Simulation summary

r2SCAN meta-GGA predicts that lithium interstitial at the 90-degree C-core basal-plane Shockley partial in CSi (P63mc, #186) (4H polytype, Burgers vector 1/3⟨1-100⟩, line along ⟨11-20⟩, glide plane (0001), core structure: glide set, with the double-period reconstruction, one defect per 12.3 Å of line) (remark: not checked against measurements) has an ε(+1/-1) − E_VBM,bulk at the core of 2.09 eV.
r2SCAN meta-GGA predicts that Ni on Ga's site at the perfect screw dislocation in GaP (F-43m) (Burgers vector 1/2⟨110⟩, line along ⟨110⟩, core structure: glide set, reconstructed with a double period, one defect per 15.4 Å of line) (remark: not checked against measurements) has an ε(+1/0) − E_VBM,bulk at the core of 0.39 eV, an ε(0/-1) − E_VBM,bulk at the core of 0.44 eV, an ε(-1/-2) − E_VBM,bulk at the core of 1.18 eV, a Fermi level above the bulk VBM at which the defect in the bulk changes between charge states 0 and -1 of 0.47 eV and a Fermi level above the bulk VBM at which the defect in the bulk changes between charge states -1 and -2 of 1.31 eV.